Simulation summary

At the G0W0+BSE level, ScYO3 (Imma) shows an index of refraction n at a wavelength of 589 nm accounting for electron-hole attraction of 2.080.
At the optB88-vdW level, Ba2SeH2 (P-3m1) shows a directional harmonic mean hole mass ⟨1/mh*⟩⁻¹ of 0.651 m_e.